DFT results

Compound  Space group  Case  Method  Remark  Result  expt.
Co2GeWO7  Cm  -  GGA-PBEsol  -  average distance from the Ge site to its 5 nearest neighbors 1.883 Å  -
GePd2Pt4Si2  #71  -  GGA-PBE  doubtful: it includes the strain energy of another functional's geometry  ΔHf -0.60 eV/atom  -
C15 ZrCo2  Fd-3m  spins alternating (001) planes  GGA-PBE  -  mass per unit volume 8.494 g/cm^3; avg. NN distance rNN 2.576 Å  ZrCo2 (Fd-3m): density = 8.46 g/cm³
NbSSe  #160  -  GFN1-xTB (tight binding)  -  average volume per atom 16.6 Å³/atom  -
rubidium potassium lutetium sulfide (RbKLu2S4)  #12  -  PET-OMat-S (machine-learned potential)  -  modulus of rigidity (Hill average) 28.69 GPa; Hill-averaged Young's modulus 70.89 GPa  -
GaLiSSe  -  2D sheet  GGA-PBE  doubtful: the cell's symmetry or starting geometry may have kept it from a lower structure  vacuum work function 6.39 eV  -
Sc2InAlN4  R3m  R3m order with 30% unlike pairs  GGA-PBE  -  electron effective mass 0.55 m₀  -
WC-type MoN  -  -  GGA-PBE  -  elastic-constant Debye temperature TD 667.9 K  -
lanthanum zirconium bromide (LaZrBr2)  -  2D sheet  r²SCAN  -  N(E) within ~0.2 eV of EF 1.062 states/eV per atom  -
BCCo4  #97  FM spin arrangement  DFT-LDA  -  net spin moment 0.44 Bohr magnetons per atom  -
Co2GeNi2Si  #156  at a pressure of 2.5 GPa  r²SCAN  doubtful  net spin moment 0.31 Bohr magnetons per atom  -
scandium gallium nitride (Sc7GaN8)  #12  -  PET-OMat-S (machine-learned potential)  -  compression modulus 194 GPa  -